First-principles data

With PET-OMat-S (machine-learned potential), we obtain for the calcium chromium oxide Ca2Cr2O5 in Pbam (biaxially strained by -1% in the (001) plane) (remark: not the ground state) an elastic strain energy of 1.255 meV per atom and a mean in-plane stress σ_∥ (positive = tensile) of -1.691 GPa.
Calculations on ordered W0.5Mo0.5O3 in P4/n (biaxially strained by +2.4% in the (001) plane) with DFT (PBEsol) (remark: doubtful) yield an elastic strain energy of 4.987 meV per atom.